DFT results

ωB97M-V//ωB97X-D3(BJ) run on gaseous Mo(CO)4(PH3), name: tetracarbonyl(phosphine)molybdenum (remark: not checked against measurements; far from the other functionals) finished: adiabatic ionization potential = 7.34 eV
ωB97M-V//ωB97X-D3(BJ) run on gaseous ZnMe(nBu), name: butyl(methyl)zinc (remark: not checked against measurements) finished: adiabatic ionization potential = 8.31 eV
r2SCAN-D4//ωB97X-D3(BJ) run on gaseous SiOClBr, name: bromochlorooxosilicon finished: adiabatic ionization potential = 10.34 eV
PBE0-D3(BJ)//ωB97X-D3(BJ) run on gaseous SiBr, name: bromosilylidyne radical finished: adiabatic ionization potential = 7.39 eV